{"formula": "polar orthorhombic Hf0.75Zr0.25O2 with Ti substituting for 3.12% of the cations", "case": "stress-free, one SQS (Hf23Zr8TiO64), homogeneous switching, polar layers become spacers and spacers become polar", "xc": "r²SCAN+rVV10", "remark": "another path to the same state is lower", "volume per cation at the transition state [Å3]": 35.29, "calculated energy band gap (at the transition state) [eV]": 3.9}
{"formula": "polar Pca2₁ HfO2 with cation-site fractions of 3.12% Sc and 3.12% P", "case": "zero stress, single Hf30ScPO64 SQS, homogeneous polarization switching via Pbcm, O ions crossing the cation planes", "xc": "r²SCAN+rVV10", "volume per cation at the transition state [Å3]": 32.40, "calculated energy band gap (at the transition state) [eV]": 4.4}
{"formula": "wurtzite AlN alloyed with Zn and Si at 16.7% and 16.7% of the cation sites, respectively", "case": "film orientation (0001), biaxial strain -3%, one Al32Zn8Si8N48 SQS, switching path: uniform, via layered hexagonal", "xc": "r²SCAN+rVV10", "volume per cation at the transition state [Å3]": 20.00, "saddle-point c/a ratio": 1.702, "calculated energy band gap (at the transition state) [eV]": 2.6}
{"formula": "rock salt-type Al0.75Sc0.25N:Mg,Ti (8.33% Mg, 8.33% Ti, relative to all cations)", "case": "fully relaxed, single Al28Sc12Ti4Mg4N48 SQS", "xc": "r²SCAN+rVV10", "unit-cell volume per cation site [Å3]": 18.62}
{"formula": "ZnO (wurtzite), La content 4.17% of cation sites, compensating cation vacancies 2.08% of cation sites", "case": "zero stress, one Zn45La2O48 SQS supercell, coherent switching path through the planar layered-hexagonal structure", "xc": "r²SCAN+rVV10", "volume per cation at the transition state [Å3]": 22.85, "saddle-point c/a ratio": 1.307, "calculated energy band gap (at the transition state) [eV]": 1.5}
{"formula": "tetragonal (P42/nmc) HfO2 with La on 3.12% of the cation sites, Y on 3.12% of the cation sites and compensating vacancies on 1.56% of the O sites", "case": "stress-free, one quasi-random Hf30LaYO63 cell", "xc": "r²SCAN+rVV10", "remark": "the tetragonal cell is distorted, and is tetragonal only on average", "unit-cell volume per cation site [Å3]": 33.49}
{"formula": "Hf0.5Zr0.5O2 + 12.5 at.% Ti (cation basis), orthorhombic Pbca, antipolar", "case": "Hf14Zr14Ti4O64 SQS supercell, one configuration, matched to the polar phase's (111) plane at +2% biaxial strain, own lowest-energy orientation", "xc": "r²SCAN+rVV10", "unit-cell volume per cation site [Å3]": 33.44, "average in-plane normal stress, (σ1 + σ2)/2, tension positive [GPa]": 8.4}
{"formula": "polar orthorhombic (Pca21) HfO2 with La on 6.25% of the cation sites and compensating vacancies on 1.56% of the O sites", "case": "(111) film at +2% biaxial strain, one quasi-random Hf30La2O63 cell, lowest unconstrained path found for polarization reversal in 32 formula units", "xc": "r²SCAN+rVV10", "volume per cation at the transition state [Å3]": 34.30, "calculated energy band gap (at the transition state) [eV]": 3.9}